Task: estimate the r²SCAN ΔSCF on r²SCAN+rVV10 geometries result for a B atom (in BCl2; bonded to 2 Cl, and to O of the surface) of reacted BCl3 (split into BCl2 (on O and Zn) and Cl (on Zn)) on clean (101̄0) surface of wurtzite ZnO (0.75 nm⁻² coverage) (remark: not checked against measurements; other products may be lower).
Answer: initial-state term of ΔEB(B 1s) relative to B attached to 3 Cl in BCl₃ gas -0.09 eV

Q: What does r²SCAN ΔSCF on r²SCAN+rVV10 geometries give for a B atom (bonded to 3 Cl, and to N of the surface) of intact adsorbed BCl3 on bare β-Si3N4(10-10) (coverage 0.76 per nm²) (remark: not checked against measurements; at best metastable, as a reacted form is lower; a bond of the surface opens)?
A: The initial-state term of ΔEB(B 1s) relative to B attached to 3 Cl in BCl₃ gas is 1.73 eV.